Crystal  Space group  Case  Method  Remark  Result
NaNbO3  Pna2_1, No. 33  (001) biaxial strain, ε = +3%  LDA  doubtful  energy relative to the unstrained structure 11.78 meV/atom; half-trace of the in-plane stress tensor (compression negative) 5.326 GPa
InGaAl2Sb4  P-4m2, No. 115  +2% [110] uniaxial strain  r²SCAN+rVV10  -  calculated direct band gap 0.574 eV
TaWS4  -  sheet, uniaxial ΔL/L0 = +1.5% along the in-plane direction orthogonal to a shortest lattice vector  r²SCAN  -  DOS within ~0.2 eV of EF 0.349 states/eV per atom; energy relative to the unstrained structure 2.776 meV/atom; uniaxial stress (tension positive) 1.930 N/m
Cd3SnS2Te2  P4/mmm, No. 123  -  r²SCAN  -  volume 25.5 Å³ per atom